DFT results

[PBE0-D3(BJ)//ωB97X-D3(BJ)] ligand-transfer intermediate in the gas-phase reaction HfI₄ + AlH₃ → HfHI₃ + AlH₂I, singlet, with both the old and the new bonds (remark: not checked against measurements): 298 K enthalpy referenced to the isolated reactants = -120.7 kJ mol⁻¹
[PW6B95-D3(BJ)//ωB97X-D3(BJ)] pre-abstraction complex for CoCl₂ + CH₃ → CoCl + CH₃Cl (gas phase), triplet (remark: not checked against measurements; spin-contaminated): 298 K enthalpy referenced to the isolated reactants = -104.0 kJ mol⁻¹
[r2SCAN-D4//ωB97X-D3(BJ)] product complex of the gas-phase ligand exchange Ti(N(CH3)2)3Cp + AlH3 → TiH(N(CH3)2)2Cp + AlH2(N(CH3)2), singlet (remark: not checked against measurements): 298 K enthalpy referenced to the isolated reactants = -147.5 kJ mol⁻¹
[PBE0-D3(BJ)//ωB97X-D3(BJ)] the product complex of the gas-phase protolysis IrF6 + HN(CH3)2 → Ir(N(CH3)2)F5 + HF, quartet (remark: not checked against measurements; strong spin-orbit coupling is left out): 298 K enthalpy referenced to the isolated reactants = -184.5 kJ mol⁻¹
[PW6B95-D3(BJ)//ωB97X-D3(BJ)] reactant-side complex on the gas-phase pathway from HfI₄ + cyclo[OSiH₂OSiH₂] to Hf(OSiH₂OSiH₂I)I₃, singlet; second reactant: a molecular model of a siloxane ring of two Si; surface modeled: silica (remark: not checked against measurements): 298 K enthalpy referenced to the isolated reactants = -92.8 kJ mol⁻¹
[PW6B95-D3(BJ)//ωB97X-D3(BJ)] intermediate in the gas-phase oxidative addition of SiH₂Cl₂ to CuCl to give Cu(SiH₂Cl)Cl₂, singlet, with both the old and the new bonds, off the path (remark: not checked against measurements): 298 K enthalpy referenced to the isolated reactants = -83.3 kJ mol⁻¹
[PW6B95-D3(BJ)//ωB97X-D3(BJ)] prereaction complex for the ligand exchange MoO₂I₂(g) + AlH₃(g) → MoH(O)₂I(g) + AlH₂I(g), singlet (remark: not checked against measurements): 298 K enthalpy referenced to the isolated reactants = -91.8 kJ mol⁻¹
[PW6B95-D3(BJ)//ωB97X-D3(BJ)] the product complex of the gas-phase ligand exchange IrF6 + Zn(C2H5)2 → Ir(C2H5)F5 + Zn(C2H5)F, quartet (remark: not checked against measurements; strong spin-orbit coupling is left out): 298 K enthalpy referenced to the isolated reactants = -362.1 kJ mol⁻¹
[PW6B95-D3(BJ)//ωB97X-D3(BJ)] Al(CH₃)₃···HCOOH precursor complex on the gas-phase protolysis pathway to Al(HCOO)(CH₃)₂ + CH₄, singlet (remark: not checked against measurements): 298 K enthalpy referenced to the isolated reactants = -77.8 kJ mol⁻¹
[r2SCAN-D4//ωB97X-D3(BJ) (ωB97X-V for some structures)] pre-reactive complex for the oxidative addition reaction Ru(C₆H₆) + CH₃OH → RuH(C₆H₆)(CH₃O) in the gas phase, triplet (remark: not checked against measurements): 298 K enthalpy referenced to the isolated reactants = -72.6 kJ mol⁻¹
[ωB97M-V//ωB97X-D3(BJ)] product complex for the gas-phase ligand-exchange reaction SnCl₂ + Zn(C₂H₅)₂ → Sn(C₂H₅)Cl + Zn(C₂H₅)Cl, singlet (remark: not checked against measurements): 298 K enthalpy referenced to the isolated reactants = -115.6 kJ mol⁻¹
[r2SCAN-D4//ωB97X-D3(BJ)] ligand-transfer intermediate in the gas-phase reaction Hf(CH₃O)₄ + BH₃ → HfH(CH₃O)₃ + BH₂OCH₃, singlet, with both the old and the new bonds (remark: not checked against measurements): 298 K enthalpy referenced to the isolated reactants = -140.5 kJ mol⁻¹
[PW6B95-D3(BJ)//ωB97X-D3(BJ)] product complex of the gas-phase ligand exchange Rh(acac)(cod) + BH3 → RhH(cod) + BH2OC(CH3)(CHC(CH3)(O)), singlet; acac: acetylacetonate, cod: 1,5-cyclooctadiene (remark: not checked against measurements): 298 K enthalpy referenced to the isolated reactants = -111.2 kJ mol⁻¹
[r2SCAN-D4//ωB97X-D3(BJ)] product complex for MoOF₄ + Si(OSiH₃)₃ → MoOF₃ + SiF(OSiH₃)₃ in the gas phase, doublet; second reactant: a molecular model of an E′ centre, which is a threefold Si with an unpaired electron; surface modeled: silica (remark: not checked against measurements): 298 K enthalpy referenced to the isolated reactants = -293.4 kJ mol⁻¹
[ωB97M-V//ωB97X-D3(BJ)] post-reactive complex in the gas-phase abstraction reaction of IrF₆ with SiH₃ to give IrF₅ and SiH₃F, triplet (remark: not checked against measurements; strong spin-orbit coupling is left out): 298 K enthalpy referenced to the isolated reactants = -434.2 kJ mol⁻¹
[PW6B95-D3(BJ)//ωB97X-D3(BJ)] reactant complex of the gas-phase reaction HfCp2Cl2 + HOSiH2OSiH2OH → Hf(OSiH2OSiH2OH)CpCl2 + CpH, singlet; second reactant: a molecular model of a pair of neighbouring silanols; surface modeled: silica (remark: not checked against measurements): 298 K enthalpy referenced to the isolated reactants = -48.2 kJ mol⁻¹
[PBE0-D3(BJ)//ωB97X-D3(BJ)] prereaction complex for the ligand exchange ScCl₃(g) + SiH₂I₂(g) → ScCl₂I(g) + SiH₂ClI(g), singlet (remark: not checked against measurements): 298 K enthalpy referenced to the isolated reactants = -71.1 kJ mol⁻¹
[ωB97M-V//ωB97X-D3(BJ)] ligand-transfer intermediate in the gas-phase reaction Ga(CH₃)₃ + Al(C₂H₅)₃ → Ga(C₂H₅)(CH₃)₂ + Al(C₂H₅)₂(CH₃), singlet, with both the old and the new bonds (remark: not checked against measurements): 298 K enthalpy referenced to the isolated reactants = -64.7 kJ mol⁻¹
[PBE0-D3(BJ)//ωB97X-D3(BJ)] reactant-complex minimum on the gas-phase potential energy surface for WF₆ + Si(OSiH₃)₃ → WF₅ + SiF(OSiH₃)₃, doublet; second reactant: a molecular model of an E′ centre, which is a threefold Si with an unpaired electron; surface modeled: silica (remark: not checked against measurements; strong spin-orbit coupling is left out): 298 K enthalpy referenced to the isolated reactants = -14.4 kJ mol⁻¹
[r2SCAN-D4//ωB97X-D3(BJ)] ligand-transfer intermediate in the gas-phase reaction B(CH₃)₃ + AlH₃ → BH(CH₃)₂ + AlH₂(CH₃), singlet, with both the old and the new bonds (remark: not checked against measurements): 298 K enthalpy referenced to the isolated reactants = -82.3 kJ mol⁻¹
[ωB97M-V//ωB97X-D3(BJ)] the reactant complex of the gas-phase oxidative addition Ir(acac) + HCl → IrH(acac)Cl, singlet; acac: acetylacetonate (remark: not checked against measurements): 298 K enthalpy referenced to the isolated reactants = -88.1 kJ mol⁻¹
[PBE0-D3(BJ)//ωB97X-D3(BJ)] reactant complex of the gas-phase reaction HfCpCl3 + cyclo[OSiH2OSiH2] → Hf(OSiH2OSiH2(cyclo[CHCHCHCHCH]))Cl3, singlet; second reactant: a molecular model of a siloxane ring of two Si; surface modeled: silica (remark: not checked against measurements): 298 K enthalpy referenced to the isolated reactants = -69.9 kJ mol⁻¹
[PW6B95-D3(BJ)//ωB97X-D3(BJ)] MoOCl₃···CH₃OH precursor complex on the gas-phase protolysis pathway to MoO(CH₃O)Cl₂ + HCl, doublet (remark: not checked against measurements): 298 K enthalpy referenced to the isolated reactants = -92.8 kJ mol⁻¹
[ωB97M-V//ωB97X-D3(BJ)] Zn(C₂H₅)₂···CH₃OH precursor complex on the gas-phase protolysis pathway to Zn(C₂H₅)(CH₃O) + C₂H₆, singlet (remark: not checked against measurements): 298 K enthalpy referenced to the isolated reactants = -30.9 kJ mol⁻¹
[PW6B95-D3(BJ)//ωB97X-D3(BJ)] reactant complex of the gas-phase oxidative addition Ir(Me-amd)(CO)2 + HCl → IrH(Me-amd)Cl(CO)2, singlet; Me-amd: N,N'-dimethylacetamidinate (remark: not checked against measurements): 298 K enthalpy referenced to the isolated reactants = -30.3 kJ mol⁻¹
[PW6B95-D3(BJ)//ωB97X-D3(BJ)] reactant complex of the gas-phase abstraction Pt(acac)2 + OH → Pt(CH3C(O)CHC(CH2)O)(acac) + H2O, doublet; acac: acetylacetonate (remark: not checked against measurements): 298 K enthalpy referenced to the isolated reactants = -27.9 kJ mol⁻¹
[r2SCAN-D4//ωB97X-D3(BJ)] product complex for the gas-phase ligand-exchange reaction BCl₃ + Al(C₂H₅)₃ → BCl₂CH₂CH₃ + Al(C₂H₅)₂Cl, singlet (remark: not checked against measurements): 298 K enthalpy referenced to the isolated reactants = -174.4 kJ mol⁻¹
[r2SCAN-D4//ωB97X-D3(BJ)] the reactant complex of the gas-phase reaction MoO2Cl2 + C6H5OH → MoO2(OC6H5)Cl + HCl, singlet; second reactant: a molecular model of a phenolic hydroxyl; surface modeled: an oxidised carbon mask, or a resist (remark: not checked against measurements): 298 K enthalpy referenced to the isolated reactants = -29.3 kJ mol⁻¹
[PBE0-D3(BJ)//ωB97X-D3(BJ)] prereaction complex for the ligand exchange RuOF₄(g) + AlH₃(g) → RuH(O)F₃(g) + AlH₂F(g), singlet (remark: not checked against measurements): 298 K enthalpy referenced to the isolated reactants = -44.8 kJ mol⁻¹
[ωB97M-V//ωB97X-D3(BJ)] the reactant complex of the gas-phase reaction Si(CH3)2(N(CH3)2)2 + Si(OH)(OSiH3)3 → Si(CH3)2(N(CH3)2)(OSi(OSiH3)3) + HN(CH3)2, singlet; second reactant: a molecular model of a lone silanol; surface modeled: silica (remark: not checked against measurements): 298 K enthalpy referenced to the isolated reactants = -51.1 kJ mol⁻¹
[r2SCAN-D4//ωB97X-D3(BJ)] the reactant complex of the gas-phase ligand exchange Mo(CH2CHCH2)Cp(CO)2 + Al(CH3)3 → Mo(CH2CHCH2)(CH3)(CO)2 + Al(CH3)2Cp, singlet (remark: not checked against measurements): 298 K enthalpy referenced to the isolated reactants = -54.4 kJ mol⁻¹
[r2SCAN-D4//ωB97X-D3(BJ)] an intermediate of the gas-phase insertion HfF4 + SiH2 → Hf(SiH2F)F3, singlet, with both the old and the new bonds (remark: not checked against measurements): 298 K enthalpy referenced to the isolated reactants = -124.2 kJ mol⁻¹